Simulation summary

Compound & Space group & Case & experiment & Functional & Remark & Result \\
\hline
H-terminated Si0.5Ge0.5(100)-(2×1) (one H per dimer atom) & - & surface Si atom (bonded to H, Si and Ge, and to Si of the adsorbate; 0.1 Å above the adsorbate-free surface's top heavy atom) beside reacted SiF2 (inserted into a surface Ge-Si bond), surface concentration Γ = 0.82 nm⁻² & - & HSE06 ΔSCF on r2SCAN+rVV10 geometries & its lab check passed, but had no case like this; one random arrangement of the alloy; other products may be lower & core-level Si 2p3/2 binding energy (from the vacuum level of the adsorbate-free surface, calibrated to one measured line) 104.17 eV; core-level Si 2p3/2 binding-energy shift (relative to the substrate's own line) 0.17 eV \\
the gas-phase reaction Pb(NEt2)4 → Pb(NHEt)(NEt2)3 + C2H4 & - & - & - & transition-state theory on PBE0-D3(BJ) & not checked against measurements & log10 of the high-pressure rate constant in s⁻¹ (200 °C) -11.2; log10 of the high-pressure rate constant in s⁻¹ (300 °C) -6.9; log10 of the high-pressure rate constant in s⁻¹ (400 °C) -3.9 \\
Si(100)-(2×1) slab fully H-capped at the dimers, one H per dimer atom & - & etch step (*Ge)2(*SiH)SiH + H2O2(g) → (*Ge)(*SiH)SiH(OH) + *Ge(OH) (H2O2 breaking the Si-Ge back bond; Ge in place of two of the site's Si neighbours), lateral cell area of 1.18 nm² & - & transition-state theory on HSE06-D3(BJ)//r2SCAN+rVV10 & r2SCAN+rVV10 missed its lab check on barriers; a lower path may exist; a structure isn't fully relaxed & log10 of the rate of crossing the barrier in s⁻¹ (from the gas at 1 Torr, per free site, 25 °C) -16.4; log10 of the rate of crossing the barrier in s⁻¹ (from the gas at 1 Torr, per free site, 250 °C) -8.3; log10 of the rate of crossing the barrier in s⁻¹ (from the gas at 1 Torr, per free site, 600 °C) -3.8; log10 of the rate constant of crossing the barrier in s⁻¹ (from the adsorbed state, 25 °C) -10.0; log10 of the rate constant of crossing the barrier in s⁻¹ (from the adsorbed state, 250 °C) -0.5; log10 of the rate constant of crossing the barrier in s⁻¹ (from the adsorbed state, 600 °C) 4.7 \\
glassy ZrSiO4 & - & reaction Si-O + H2O → Si-OH + H-O of one molecule with one Si-O bond, local environment of one typical 1.64 Å bond: 4 O around the attacked Si, 1 Si and 2 Zr around the leaving O, whose remaining bonds make 113° and 132° with that bond & - & PBE0-D3(BJ) on r2SCAN+rVV10 geometries & the same calculation in r2SCAN+rVV10 missed its lab check on reaction energies; a learned potential made the glass; other bonds change too; the search is unsure in glasses with a metal & reaction energy (from the free gas and the empty glass, negative if favourable) 0.19 eV \\
clean Mo(110) surface & - & reaction Hf(NO3)4 → HfN4O12* (scission of its N-O bond), supercell area 1.12 nm², p_gas = 10 Pa & - & transition-state theory on rev-vdW-DF2//r2SCAN+rVV10 & this method missed its lab check on sticking probabilities; a lower, reacted state exists; an upper limit; no saddle was found & log10 of the reaction probability per collision (250 °C) 0.0 \\
H_i in a-In-Ga-Zn-O (In:Ga:Zn = 2:2:1) & - & mean over 3 sites with 2 Ga around the hydroxyl's O, Fermi level at the conduction band minimum, against ½H2 & - & hybrid DFT (HSE06) & a learned potential made the glass; not checked against measurements & formation energy (charge +1) -0.66 eV \\
the first intermediate in the aqueous cleavage of the Si-Si bond of SiH(SiH3)(OH)-SiH3 (a cluster model of silicon) by F⁻ & - & 3 further explicit waters, etchant at 1 mol/L, associative path; at this point: adduct & - & ωB97M-V/SMD//B3LYP-D4 & - & Si-Si Wiberg bond order (bond to the leaving group) 0.94; intrinsic atomic orbital charge on the central Si 0.74 e; intrinsic atomic orbital charge on the leaving Si 0.32 e; Si-F Wiberg bond order (new bond) 0.31 \\
wurtzite AlN & P6_3mc, no. 186 & mercury on the aluminum site (Hg_Al), total spin moment of 2 μB in the +1 charge state and 1 μB in the 0 charge state & - & DD-r2SCAN & such values missed their lab check & vertical emission energy if radiative (electron capture at charge +1) 4.93 eV; vertical photoionization energy (electron release from charge 0) 6.14 eV; vertical emission energy if radiative (hole capture at charge 0) 0.50 eV; vertical photoionization energy (hole release from charge +1) 1.72 eV \\
Sc-doped wurtzite AlN with Sc on 25% of cation sites & - & (0001) film, +2% biaxial strain, one Al36Sc12N48 SQS & - & r2SCAN+rVV10 & - & effective coordination number of Al 4.0; mean bond length of Al 1.916 Å; effective coordination number of Sc 4.0; mean bond length of Sc 2.095 Å; effective coordination number of N 3.8; mean bond length of N 1.946 Å \\
β-Si3N4(0001) with 6.0 NH2/nm² and 6.0 NH/nm² & - & band of the antisymmetric N-H stretch of weakly hydrogen-bonded NH2 bonded to Si (5 modes per cell) at the reacting site after the step N-H* + MoCl5 → N-MoCl4* + HCl, lateral cell size 1.5 nm² & - & r2SCAN+rVV10 & such values missed their lab check in r2SCAN+rVV10; the product may have lower forms; rough for a hydrogen-bonded group & anharmonic wavenumber (Morse estimate) 3442 cm-1 \\
sphalerite ZnSe & - & silicon on the selenium site (Si_Se) & - & hybrid DFT (HSE06) & a further charge may be stable & highest stable charge 4 e; lowest stable charge -2 e \\
GaInZnO4 & R3m, no. 160 & scandium on the indium site (Sc_In), ordered cell, neutral defect density 1e20 cm⁻³ & - & PBEsol (partly with r2SCAN force constants) + T-matrix and Boltzmann transport & the same calculation in r2SCAN missed its lab check; the real, disordered material conducts heat much less well & lattice thermal conductivity at 300 K (perpendicular to c) 24.1 W/(m K); lattice thermal conductivity at 300 K (along c) 17.9 W/(m K) \\
In-site-doped In2O3 (Ia-3) with [Ge]/([Ge] + [In]) = 3.12% (9.5×10²⁰ cm⁻³) & - & charge-neutral periodic doping, site bonded to 6 oxygen atoms, cell fixed to the undoped r2SCAN lattice, dopant site symmetry -3, no spin-orbit interaction & - & LAK on r2SCAN geometries & not checked against measurements; another form is close in energy, and other methods may prefer it & Fermi level above the conduction band edge 1.169 eV \\
pseudomorphic Cu/Ni(111) & - & - & - & RPBE & the same calculation in r2SCAN+rVV10 missed its lab check on wetting; the program warned about an electronic state & energy per atom to add monolayer 1 from the unstrained bulk metal (negative if it wets) -0.14 eV; change in surface energy from the first monolayer, against the bulk metal -0.41 J/m²; binding energy per atom of the first monolayer against free atoms (positive if bound) 3.18 eV \\
monoclinic ZrO2 (P21/c) & - & -1% biaxial strain relative to the polar phase's (111) plane, lowest-energy orientation for this phase & - & HSE06 on r2SCAN+rVV10 geometries & not checked against measurements; the monoclinic phase is strongly distorted & energy relative to the polar Pca21 film 1.1 meV per formula unit \\
Rh(335) surface & Fm-3m, no. 225 & miscut from (111), without reconstruction & Rh (fcc, Fm-3m): work function 4.8 eV (photoelectric) & RPBE on rescaled PBEsol geometries & not checked against measurements & work function 4.7 eV \\
non-crystalline Al2O3 with 7.2 surface OH groups per square nanometer & - & tricarbonyl(trimethylenemethane)ruthenium adsorbed, supercell area 1.11 nm², p_gas = 10 Pa & - & transition-state theory on ωB97M-V//r2SCAN+rVV10 & not checked against measurements; one patch of a glass that a learned potential made; the slab has a lower form & log10 of the equilibrium fractional coverage by the intact molecule, ignoring reactions (250 °C) -6.6 \\
gas-phase dissociative ionization e⁻ + SiCl4(PMe3) → SiCl3(PMe3)⁺ + Cl + 2 e⁻ & - & - & - & B2GP-PLYP-D3(BJ)//ωB97X-D3(BJ) & not checked against measurements & thermochemical threshold energy at 0 K 8.88 eV \\
In-Ga-Zn oxide (amorphous, 3:1:1 metal atomic ratio) & - & Zn atom (bonded to 3 O; to 4 O without the defect; 1.98 Å from the defect) at an O vacancy (charge 0; the missing O was bonded to 2 In and 2 Zn; nearest metals In at 1.8 Å, Zn at 2.0 Å, Zn at 2.1 Å, In at 2.4 Å and Zn at 3.2 Å) & - & DFT (r2SCAN) & such values missed their lab check; a learned potential made the glass & quadrupole coupling C_Q of ⁶⁷Zn 35.3 MHz; field-gradient asymmetry η 0.58 \\
the gas-phase dissociative electron attachment e⁻ + Mo(C4H6)(CO)3 → Mo(CO)3⁻ + 1,3-C4H6 & - & ligand: butadiene & - & ωB97M-V//ωB97X-D3(BJ) & not checked against measurements & thermochemical threshold energy at 0 K 1.26 eV \\
the gas-phase dissociative electron attachment e⁻ + MgH(NEtMe) → MgH⁻ + NEtMe & - & - & - & ωB97M-V//ωB97X-D3(BJ) & not checked against measurements & thermochemical threshold energy at 0 K 2.17 eV \\
hexagonal GaN & - & phosphorus–hydrogen defect pair (P_N–H_i), charge 0, spin 1/2, about Cs symmetry, nucleus: P with 1 H at 1.69 Å and 4 Ga at 2.22 to 2.27 Å, part of the defect, 1.69 Å from the atom with the most spin & - & hybrid DFT (HSE06) & this charge is never the stable one & net spin on the atom (in its Voronoi cell) 0.156 electrons; net s spin on the atom (in its PAW sphere) 0.014 electrons; net p spin on the atom (in its PAW sphere) 0.038 electrons; net d spin on the atom (in its PAW sphere) 0.043 electrons \\
Si-N bond-breaking reaction in wet etching of silicon nitride (modeled as a Si(OH)3-N(SiH3)2 cluster) by aqueous OH⁻ with N(CH3)4⁺ & - & associative mechanism, 3 additional explicit waters, preformed etchant complex at 1 mol/L & - & ωB97M-V/SMD//B3LYP-D4 & this method missed its lab check & electronic energy of the reactant complex relative to the separated reactants -93.2 kJ/mol; electronic energy of the first transition state relative to the separated reactants (Si-O forms) -46.9 kJ/mol; electronic energy of the intermediate relative to the separated reactants (adduct) -87.1 kJ/mol; electronic energy of the second transition state relative to the separated reactants (Si-N breaks and H transfer) -41.7 kJ/mol; electronic energy of the product complex relative to the separated reactants -112.2 kJ/mol \\
glassy SiO2 & - & one He atom & - & transition-state theory on r2SCAN on r2SCAN+rVV10 geometries & not checked against measurements; a learned potential made the glass; uncertain by an order of magnitude or more & log10 of the permeability in mol/(m s Pa) (dilute gas, 25 °C, median over 5 cells) -17.3; log10 of the permeability in mol/(m s Pa) (dilute gas, 200 °C, median over 5 cells) -15.8; log10 of the permeability in mol/(m s Pa) (dilute gas, 400 °C, median over 5 cells) -14.9; log10 of the permeability in mol/(m s Pa) (dilute gas, 900 °C, median over 5 cells) -14.1 \\
an isolated pair of neutral La and Tl atoms & - & lowest electronic state found, head-on collision, by centre-of-mass energy & - & scalar-relativistic PBE0 & not checked against measurements & distance of closest approach (at 300 eV) 1.047 Å; distance of closest approach (at 1000 eV) 0.788 Å; distance of closest approach (at 3000 eV) 0.580 Å \\
non-crystalline HfO2 with 6.7 surface OH groups per square nanometer & - & reaction O-[C3H9Si]* + Hf(NMe2)4 → O-Hf(NMe2)3* + [C3H9Si]NMe2 (Hf(NMe2)4 = tetrakis(dimethylamido)hafnium) at a full inhibitor layer of hexamethyldisilazane (bound by SiMe3(NHSiMe3) + H* → SiC3H9* + SiC3H11N; 2.5 per nm²), lateral cell area: 1.19 nm² & - & r2SCAN+rVV10 & an unconfirmed saddle; one patch of a glass that a learned potential made; other bonds change too & Bader charge of the reacting O atom at the transition state -1.54 e; Bader charge of the reacting Si atom at the transition state 2.95 e; Bader charge of the reacting Hf atom at the transition state 2.47 e; Bader charge of the reacting N atom at the transition state -1.28 e \\
perovskite SrTiO3 with 6 Sn for Ti in 8 formula units & - & one quasi-random cell, stress-free, space group P21, pseudocubic axes a ≤ b ≤ c & - & DFT (LDA) & not checked against measurements & lattice constant a 3.967 Å; lattice constant b 3.968 Å; lattice constant c 3.971 Å; volume per formula unit 62.51 Å³; mean bond angle at the anions that join octahedra 159.0 degrees \\
Ca5Pt2 & C2/c & r2SCAN structure, axes b < c < a & - & HSE06 + Boltzmann transport with a constant mean free path & not checked against measurements & transverse orbital magnetoresistance Δρ/ρ (averaged over three axes, with field times mean free path at 100 T nm) 4.0 %; transverse orbital magnetoresistance Δρ/ρ (averaged over three axes, with field times mean free path at 1000 T nm) 85 %; longitudinal orbital magnetoresistance Δρ/ρ (averaged over three axes, with field times mean free path at 100 T nm) 2.5 %; longitudinal orbital magnetoresistance Δρ/ρ (averaged over three axes, with field times mean free path at 1000 T nm) 49 % \\
stepped Cu(100) with a single Cu adatom and a close-packed step having Ni at every second edge position & - & - & - & RPBE & the same calculation in r2SCAN+rVV10 missed its lab check on metal adatoms; the added element's arrangement is assumed & adsorption energy at the step's foot, from the free atom (negative if bound) -2.896 eV \\
zinc blende ZnO with Cd on 4.17% of the cation sites & - & stress-free, one quasi-random Zn46Cd2O48 cell & - & r2SCAN+rVV10 & not checked against measurements & energy relative to the wurtzite phase 17.6 meV per formula unit \\
anion-substituted WZ GaN ([As] = 2.08% of anions) & - & unstrained single-domain Ga48N47As supercell & - & hybrid DFT (HSE06) & the same calculation in r2SCAN+rVV10 missed its lab check & piezoelectric constant d33 2.5 pm/V; piezoelectric constant d31 -1.3 pm/V; piezoelectric constant d15 -2.8 pm/V; piezoelectric constant d33,f of a clamped film (along c) 1.87 pm/V \\
SiF2I* → SiF2* + I* on the Si-terminated tetragonal WSi2(112) surface & - & - & - & harmonic transition-state theory on optB88-vdW//rev-vdW-DF2 & the same calculation in rev-vdW-DF2 missed its lab check on barriers; the saddle has no imaginary mode on a rigid slab; the surface itself rearranges & log10 of the forward rate constant in s⁻¹ (200 °C) 10.6; log10 of the forward rate constant in s⁻¹ (300 °C) 10.9; log10 of the forward rate constant in s⁻¹ (400 °C) 11.1; log10 of the backward rate constant in s⁻¹ (300 °C, per site at unit coverages) 8.1 \\